{"formula": "RuTi", "sg": "Pm-3m", "case": "Os migration by the vacancy mechanism, on Ru's site, paired with a vacancy of Ru, rich limits set by the pure elements or spontaneous vacancies, ignoring other compounds", "xc": "RPBE on r²SCAN geometries", "remark": "the same calculation in r2SCAN missed its lab check; diffusion in real samples may be far faster", "activation energy of diffusion with equilibrium vacancies, Ru-rich [eV]": 7.25, "activation energy of diffusion with equilibrium vacancies, Ti-rich [eV]": 5.77}